crystal, space group, case, functional, average volume per atom [Å^3/atom]
Cr5Ti, C2/m, -, HSEsol, 11.5
CsScTe2, R-3m, -, SevenNet-l3i5 (machine-learned potential), 37.1
As4Hg2SiSn, I-42m, -, PBEsol, 26.0
ordered PbS0.25Te0.75, C2/m, +0.75% uniaxial strain along [010], PBEsol, 31.4